Simulation summary

adsorption system of AlCl3 on hydroxylated ZrO2(001) (monoclinic phase), 7.5 bridging OH nm^-2, molecular adsorbate, areal density 0.93 nm⁻²; HSE06-D3//r2SCAN+rVV10 (remark: not checked against measurements); adsorption energy (against half a free Al2Cl6 molecule) -2.29 eV
intermetallic Nb3Ir [Pm-3n], r²SCAN geometry; r2SCAN + SOC + Boltzmann transport with a constant mean free path (remark: the same calculation in r2SCAN missed its lab check; the mean Hall coefficient's sign depends on the scattering that is assumed); ordinary weak-field Hall coefficient at 295 K (negative if electron-like) -0.829 ×10⁻¹⁰ m³/C
the gas-phase ion-pair formation e⁻ + HfF4(AsH3) → HfF4⁻ + AsH3⁺ + e⁻; PBE0-D3(BJ)//ωB97X-D3(BJ) (remark: not checked against measurements); thermochemical threshold energy at 0 K 9.60 eV
gas-phase dissociation MoMeF2 → MoMeF + F; r2SCAN-D4//ωB97X-D3(BJ) (remark: not checked against measurements); bond dissociation energy at 0 K 5.45 eV
amorphous indium gallium zinc oxide with an atomic ratio of In:Ga:Zn = 10:1:1, O atom (neighbours Ga at 1.85 Å (which has 4 O), In at 2.04 Å (5 O), In at 2.22 Å (5 O); 2.87 Å from the defect) at an O vacancy (charge +2; the missing O was bonded to 3 In; nearest metals In at 2.3 Å, In at 2.5 Å, In at 3.0 Å, In at 3.2 Å and In at 3.5 Å); r2SCAN ΔSCF (remark: not checked against measurements; a learned potential made the glass; without the cell's charged background, about 0.2 eV higher per unit of positive charge); core-level O 1s binding-energy shift (relative to its element's mean in the defect-free film) 0.64 eV
Hf0.5Zr0.5O2, polar orthorhombic phase (Pca21), (101) film, εxx = εyy = -3%, single SQS cell (Hf16Zr16O64); LDA (remark: not checked against measurements); lattice constant a 5.201 Å; lattice constant b 4.847 Å; lattice constant c 5.002 Å
indium zinc oxide (amorphous, 1 In per 3 Zn), O atom (bonded to 4 Zn; 3.77 Å from the defect) at interstitial H (charge -1; as a hydroxyl; nearest metals Zn at 2.2 Å, In at 2.4 Å, Zn at 2.5 Å, In at 2.6 Å and Zn at 2.6 Å); HSE06 on r2SCAN geometries (remark: such values missed their lab check; a learned potential made the glass; it may ionize in a larger cell; metals trap two of the electrons, and in HSE06 such forms are almost never as stable as charge +1; includes a lasting rearrangement of the glass); quadrupole coupling C_Q of ¹⁷O 3.08 MHz
gaseous AlH(NH2), name: amidohydridoaluminium; ωB97M-V without VV10//ωB97X-D3(BJ) (remark: not checked against measurements); mean static electronic polarizability 7.40 Å³
wurtzite Al0.67Sc0.33N with Ca on 12.5% of the cation sites and compensating vacancies on 4.17% of the N sites, zero stress, one Al26Sc16Ca6N46 special quasirandom structure (SQS); r²SCAN (remark: the same calculation in r2SCAN+rVV10 missed its lab check; linear only in small strains); electromechanical coupling kt² 28.1 %
the reaction Ti(CH3CH(CH3)O)4(NH2)* + H* → Ti(CH3CH(CH3)O)3(NH2)* + CH3CH(CH3)OH* on N/Ti-terminated TiN(100); optB88-vdW//rev-vdW-DF2 (remark: this method puts whole depositions too far uphill); reaction energy (each species adsorbed separately) 0.47 eV
sublimation 1/2 In2(CH2SiMe3)4(OiPr)2(s) → InC11H29OSi2(g) (CH2SiMe3 has SMILES C[Si](C)(C)[CH2-]), molecular crystal, SG P-1, 2 f.u./primitive cell; rev-vdW-DF2 (remark: this method missed its lab check on differences between like compounds; this functional's sublimation energies depend on the pseudopotentials); static sublimation energy (no vibrations) 176.9 kJ/mol; sublimation enthalpy at 298 K (estimated as the static energy minus 2RT) 172.0 kJ/mol
alpha-gallium nitride, fluorine–phosphorus defect pair (F(i)–P(N)), charge 0, spin 1/2, about Cs symmetry, nucleus: Ga with 4 N at 1.96 to 2.01 Å and 1 F at 2.08 Å, 3.75 Å from the atom with the most spin, mean of 2 alike; PBEsol on HSE06 geometries (remark: this charge is never the stable one; the isotropic part lacks core polarization); isotropic ⁶⁹Ga hyperfine coupling a -8.53 MHz; axial ⁶⁹Ga hyperfine coupling b (A∥ = a + 2b) 0.48 MHz